Q: What does DFT (PBEsol) give for Cu substituting for Pt in PtNi5Ga2 (space group I4/mmm) (1 in 4)?
A: The energy of substitution is 0.35 eV.